We ran DD-r2SCAN on the P_i defect in gallium phosphide (GaP) (energetically preferred configuration in each charge state) (remark: not checked against measurements) and found that its lowest principal value of the elastic dipole (positive if it expands the crystal) (charge -1, Fermi level at the valence band top) is 8.3 eV, its middle principal value of the elastic dipole (positive if it expands the crystal) (charge -1, Fermi level at the valence band top) is 11.5 eV and its highest principal value of the elastic dipole (positive if it expands the crystal) (charge -1, Fermi level at the valence band top) is 18.7 eV.

When the Re_Si defect in α-quartz silica (energetically preferred configuration in each charge state) is calculated with HSE06 (remark: the supercell may bias an open shell's anisotropy; not checked against measurements), the lowest principal value of the elastic dipole (positive if it expands the crystal) (charge +1, Fermi level at the valence band top) is -0.9 eV, the middle principal value of the elastic dipole (positive if it expands the crystal) (charge +1, Fermi level at the valence band top) is 1.6 eV and the highest principal value of the elastic dipole (positive if it expands the crystal) (charge +1, Fermi level at the valence band top) is 3.3 eV.